Computed values

InGaZnO₄ in the amorphous phase, O atom (bonded to 1 In, 1 Ga and 2 Zn; 2.95 Å from the defect) at an O vacancy holding two H (charge 0; as two H on metals; the missing O was bonded to 1 In and 2 Ga; nearest metals Ga at 2.0 Å, Ga at 2.0 Å, In at 2.4 Å, Zn at 2.9 Å and Zn at 3.0 Å) by r2SCAN meta-GGA (remark: not checked against measurements; a learned potential made the glass; with the core hole its sign may differ) => initial-state O 1s binding-energy shift (relative to its element's mean in the defect-free film) 0.45 eV, initial-state O 1s binding-energy shift (relative to the same atom without the defect) 0.07 eV